{"formula": "hexagonal VPdS₂(112̄0)", "sg": "P6̄m2", "case": "d_slab = 6.1 Å", "xc": "LDA", "remark": "doubtful: it includes the strain energy of another functional's geometry", "surface energy [J/m²]": 1.43}
{"formula": "cubic Ra₂Si(111)", "sg": "Fm3̄m", "case": "d_slab = 9.3 Å", "xc": "HSE06", "remark": "doubtful: it includes the strain energy of another functional's geometry", "surface energy [J/m²]": 0.29}
{"formula": "BaTiO3", "sg": "C2/c", "case": "(010) surface, 10.8 Å film", "xc": "r2SCAN+D3(BJ)-ATM", "surface energy [J/m²]": 0.70}
{"formula": "rhombohedral VTa₂NbC₄(112̄0)", "sg": "R3̄m", "case": "d_slab = 7.7 Å", "xc": "HSE12", "remark": "doubtful: it includes the strain energy of another functional's geometry", "surface energy [J/m²]": 3.48}